Computed values

formula, system, functional, remark, initial-state zinc 1s core-electron binding energy minus its mean value in the film without defects [eV], "Zn 1s binding energy shift in the initial-state approximation, relative to the same atom without the defect [eV]"
amorphous In-Zn-O with In:Zn = 1:1, "Zn atom (bonded to 4 O; 3.48 Å from the defect) at an O vacancy (charge 0; the missing O was bonded to 1 In and 2 Zn; nearest metals Zn at 1.4 Å, Zn at 1.7 Å, In at 1.9 Å, Zn at 3.4 Å and Zn at 3.5 Å)", r²SCAN, not checked against measurements; a learned potential made the glass; with the core hole its sign may differ, -0.32, 0.02
amorphous Ga-Zn-O with Ga:Zn = 1:5, "Zn atom (bonded to 5 O; to 4 O without the defect; 3.74 Å from the defect) at interstitial H (charge -1; as a hydroxyl; nearest metals Zn at 2.4 Å, Ga at 2.4 Å, Zn at 2.5 Å, Zn at 2.7 Å and Zn at 2.7 Å)", r²SCAN, "not checked against measurements; a learned potential made the glass; metals trap two of the electrons, and in HSE06 such forms are almost never as stable as charge +1; includes a lasting rearrangement of the glass; without the cell's charged background, about 0.2 eV higher per unit of positive charge; with the core hole its sign may differ", -0.10, -0.24
amorphous 1:3:6 indium-gallium-zinc oxide, "Zn atom (bonded to 4 O; 2.87 Å from the defect) at interstitial H (charge -1; as H on metal; nearest metals Zn at 1.7 Å, Ga at 1.9 Å, Ga at 2.8 Å, In at 2.8 Å and Zn at 2.9 Å)", r²SCAN, "not checked against measurements; a learned potential made the glass; usually not the lowest form at this charge; without the cell's charged background, about 0.2 eV higher per unit of positive charge; with the core hole its sign may differ", 0.29, -0.02
amorphous 1:3:2 indium-gallium-zinc oxide, "Zn atom (with a share of the trapped electrons; neighbours O at 1.99, 2.00 and 2.11 Å; nearest metal Ga at 2.37 Å; 1.74 Å from the defect) at an O vacancy holding one H (charge -1; as H on metal; the missing O was bonded to 2 Ga and 1 Zn; nearest metals Ga at 1.6 Å, Zn at 1.7 Å, Ga at 1.9 Å, Ga at 2.9 Å and Zn at 3.4 Å)", r²SCAN, "not checked against measurements; a learned potential made the glass; it may ionize in a larger cell; metals trap two of the electrons, and in HSE06 such forms are almost never as stable as charge +1; without the cell's charged background, about 0.2 eV higher per unit of positive charge; with the core hole its sign may differ", 0.20, 0.28
amorphous In-Ga-Zn oxide (In:Ga:Zn = 2:3:1), "Zn atom (bonded to 3 O; to 4 O without the defect; 1.77 Å from the defect) at an O vacancy with one H 3.0 Å away (charge -1; as H on metal; the missing O was bonded to 2 Ga and 1 Zn; the metals nearest to the vacant site are Zn at 1.8 Å, In at 2.0 Å, In at 2.5 Å, Ga at 3.3 Å and Ga at 3.5 Å)", r²SCAN, "not checked against measurements; a learned potential made the glass; metals trap two of the electrons, and in HSE06 such forms are almost never as stable as charge +1; includes a lasting rearrangement of the glass; without the cell's charged background, about 0.2 eV higher per unit of positive charge; with the core hole its sign may differ", 0.52, 0.63
amorphous In-Ga-Zn oxide (In:Ga:Zn = 2:1:3), "Zn atom (bonded to 4 O; 3.75 Å from the defect) at interstitial H (charge +1; as a hydroxyl; nearest metals Zn at 2.3 Å, Zn at 2.5 Å, Zn at 2.5 Å, Zn at 2.6 Å and Ga at 2.8 Å)", r²SCAN, "not checked against measurements; a learned potential made the glass; without the cell's charged background, about 0.2 eV higher per unit of positive charge; with the core hole its sign may differ", -0.59, 0.06
amorphous In-Zn oxide (In:Zn = 1:5), "Zn atom (bonded to 4 O; 2.57 Å from the defect) at interstitial H (charge +1; as a hydroxyl; nearest metals Zn at 2.3 Å, Zn at 2.3 Å, Zn at 2.6 Å, Zn at 2.6 Å and Zn at 2.7 Å)", r²SCAN, "not checked against measurements; a learned potential made the glass; without the cell's charged background, about 0.2 eV higher per unit of positive charge; with the core hole its sign may differ", -0.01, 0.08
amorphous In-Ga-Zn oxide (In:Ga:Zn = 2:1:2), "Zn atom (bonded to 4 O; 3.61 Å from the defect) at an O vacancy (charge +2; the missing O was bonded to 2 In and 1 Ga; nearest metals Ga at 2.0 Å, In at 2.2 Å, In at 2.5 Å, Ga at 3.3 Å and Zn at 3.6 Å)", r²SCAN, "not checked against measurements; a learned potential made the glass; includes a lasting rearrangement of the glass; without the cell's charged background, about 0.2 eV higher per unit of positive charge; with the core hole its sign may differ", 0.16, -0.12
amorphous 1:1:2 indium-gallium-zinc oxide, "Zn atom (bonded to 4 O; 3.51 Å from the defect) at an O vacancy (charge 0; the missing O was bonded to 1 In, 1 Ga and 2 Zn; nearest metals Ga at 1.6 Å, In at 1.6 Å, Zn at 2.7 Å, Zn at 2.9 Å and Ga at 3.1 Å)", r²SCAN, not checked against measurements; a learned potential made the glass; with the core hole its sign may differ, -0.37, 0.19
amorphous In-Zn-O with In:Zn = 1:3, "Zn atom (bonded to 3 O; to 4 O without the defect; 1.77 Å from the defect) at an O vacancy (charge 0; the missing O was bonded to 4 Zn; nearest metals Zn at 1.6 Å, Zn at 1.8 Å, Zn at 1.9 Å, Zn at 2.1 Å and Zn at 3.5 Å)", r²SCAN, not checked against measurements; a learned potential made the glass; with the core hole its sign may differ, 0.77, 0.97
amorphous In-Ga-Zn oxide (In:Ga:Zn = 1:4:1), "Zn atom (bonded to 3 O; to 4 O without the defect; 3.38 Å from the defect) at an O vacancy holding one H (charge +1; as H on metal; the missing O was bonded to 1 In and 2 Ga; nearest metals Ga at 2.0 Å, In at 2.1 Å, Ga at 2.2 Å, Ga at 3.1 Å and In at 3.6 Å)", r²SCAN, "not checked against measurements; a learned potential made the glass; without the cell's charged background, about 0.2 eV higher per unit of positive charge; with the core hole its sign may differ", 0.79, 0.70
amorphous In-Zn-O with In:Zn = 5:1, "Zn atom (bonded to 3 O; to 4 O without the defect; 1.59 Å from the defect) (the higher in shift of 2 such) at an O vacancy (charge 0; the missing O was bonded to 1 In and 2 Zn; nearest metals Zn at 1.6 Å, Zn at 1.6 Å, In at 1.8 Å, In at 3.1 Å and In at 3.6 Å)", r²SCAN, not checked against measurements; a learned potential made the glass; with the core hole its sign may differ, 1.15, 1.11
amorphous 2:1:1 indium-gallium-zinc oxide, "Zn atom (bonded to 5 O; to 4 O without the defect; 3.43 Å from the defect) at an O vacancy with one H 2.2 Å away (charge -1; as H on metal; the missing O was bonded to 1 In and 2 Ga; the metals nearest to the vacant site are Ga at 1.0 Å, Ga at 1.8 Å, In at 2.7 Å, In at 3.0 Å and Zn at 3.4 Å)", r²SCAN, "not checked against measurements; a learned potential made the glass; metals trap two of the electrons, and in HSE06 such forms are almost never as stable as charge +1; without the cell's charged background, about 0.2 eV higher per unit of positive charge; with the core hole its sign may differ", -0.06, 0.20
amorphous Ga-Zn oxide (Ga:Zn = 2:1), "Zn atom (with a share of the trapped electrons; neighbours O at 1.95, 1.98 and 2.03 Å; nearest metal Zn at 2.45 Å; 2.58 Å from the defect) at interstitial H (charge -1; as a hydroxyl; nearest metals Zn at 2.3 Å, Ga at 2.4 Å, Ga at 2.5 Å, Zn at 2.6 Å and Ga at 3.3 Å)", r²SCAN, "not checked against measurements; a learned potential made the glass; it may ionize in a larger cell; metals trap two of the electrons; without the cell's charged background, about 0.2 eV higher per unit of positive charge; with the core hole its sign may differ", 0.03, -0.29
amorphous Ga-Zn-O with Ga:Zn = 1:2, "Zn atom (bonded to 5 O; to 4 O without the defect; 2.45 Å from the defect) at interstitial H (charge -1; as a hydroxyl; nearest metals Zn at 2.4 Å, Zn at 2.4 Å, Zn at 2.7 Å, Zn at 2.9 Å and Ga at 3.3 Å)", r²SCAN, "not checked against measurements; a learned potential made the glass; metals trap two of the electrons, and in HSE06 such forms are almost never as stable as charge +1; includes a lasting rearrangement of the glass; without the cell's charged background, about 0.2 eV higher per unit of positive charge; with the core hole its sign may differ", -0.06, -0.35